| compound | space group | system | functional | V/N [Å3/atom] |
|---|---|---|---|---|
| CaCu2O2 | I41/amd | +1.6% uniaxial strain along [110] | r2SCAN | 13.2 |
| NbNiSi4 | F222 | pressure: 2 GPa | optB88-vdW | 14.1 |
| ordered MoS1.5Se0.5 | P3m1 | uniaxially strained by +2.4% along [1-100] | PET-MAD-S 1.6+D3(BJ) (machine-learned potential) | 18.8 |
| ordered HgS0.5Te0.5 | P3m1 | - | r2SCAN | 30.8 |